First-principles data

At the PBEsol+DMFT level, the (001) monoclinic S4 Sn1 V1 surface (P2₁/c) (9.3 Å thick layer) shows a calculated VBM–CBM gap of 0.00 eV. At the optB88-vdW level, the (11-20) rhombohedral Al4 N1 P3 surface (R3m) (7.4 Å thick layer) (remark: doubtful: it includes the strain energy of another functional's geometry) shows a γ_surf of 0.77 J m⁻². According to r2SCAN+rVV10, Al3Sc6In2GaN12 (P-1) (remark: doubtful: it includes the strain energy of another functional's geometry) has an alloy formation enthalpy from the P2/m parent compounds AlSc₂InN₄ and AlSc₂GaN₄ of 6.935 meV atom⁻¹. At the vdW-DF2 level, hexagonal Al1 C3 Ta4 (P6₃/mmc) shows a density of states within about 0.4 eV of the Fermi energy of 0.344 states/eV per atom. According to SOGGA, trigonal Ag1 Au1 Cu1 In1 (P3m1) has a calculated VBM–CBM gap of 0.00 eV. According to GGA-PBEsol, a Pd_Cu center (site 3 of 3) in monoclinic Cu9 Hf2 Sc1 (C2/m) (substituted fraction x = 1/27) has a substitutional energy of -0.76 eV. At the r²SCAN level, tetragonal ordered NiZr₀.₂₅Ti₀.₇₅ (I4/mmm) shows a formation enthalpy of -0.34 eV/atom. According to HSE, a V_Hf× center (site 1 of 2) in trigonal Hf4 N6 Ti1 Zr1 (P3) (vs. pure elements, 36 atoms/cell) (remark: doubtful: it includes the strain energy of another functional's geometry) has a formation enthalpy of 3.66 eV.